DFT results

1. OsCs₄O₄ (C2/m): r2SCAN maximum atomic magnetic moment μ_max 0.81 Bohr magnetons, spontaneous magnetization 0.00 T, FM stabilisation energy against the most favourable competing order -1 meV per magnetic atom
2. Cu3Au-type CdPt₃: r2SCAN formation energy -0.2 eV/atom